First-principles data

- the reaction CH4* → CH3* + H* on Al-terminated D023-ZrAl3(110): rev-vdW-DF2 (remark: this method missed its lab check) activation energy (Ea) relative to the adsorbed reactant state 1.40 eV, ETS − E(gas-phase reactant) 1.27 eV
- CH3NH2* → CH3NH* + H* on Al/Cu-terminated θ-CuAl2(101): RPBE//rev-vdW-DF2 activation energy (Ea) relative to the adsorbed reactant state 1.12 eV, ETS − E(gas-phase reactant) 0.56 eV
- Si3H8* → SiH3SiH2* + SiH3* on tetragonal WSi2(112) (Si-terminated) with 8.0 Cl/nm² preadsorbed, 1.24 nm² cell: rev-vdW-DF2 (remark: this method missed its lab check on clean surfaces' barriers; the surface itself rearranges; the layer rearranges into a lower form than its reference; the layer has a lower arrangement that the search missed; counts from the reactant's rearranged layer; the top may be too high, as its layer is in a higher form than the reactant's; may include a further rebuilding of the surface) activation energy (Ea) relative to the adsorbed reactant state 2.09 eV
- elementary step HCHO* → HCO* + H* on PF3-covered Ir(111) with 2.9 preadsorbed PF3 per nm², 1.03 nm² cell: r2SCAN+rVV10//rev-vdW-DF2 (remark: the same calculation in rev-vdW-DF2 missed its lab check on clean surfaces' barriers; the saddle is mainly another motion than the bond's breaking) activation energy (Ea) relative to the adsorbed reactant state 0.14 eV, ETS − E(separately adsorbed products) 0.82 eV